Calculated properties

When Mg on Si's site next to Sn on Si's site in alpha-quartz SiO2 [P3221] (charge -1, spin 1/2, about C1 symmetry) is calculated with PBEsol on HSE06 geometries (remark: HSE06, which gave the structure, may spread the hole too far), the combined contribution of all magnesium atoms to the net spin magnetisation is -0.01 electrons, the combined contribution of all oxygen atoms to the net spin magnetisation is 1.00 electrons, the combined contribution of all silicon atoms to the net spin magnetisation is 0.01 electrons and the combined contribution of all tin atoms to the net spin magnetisation is 0.00 electrons.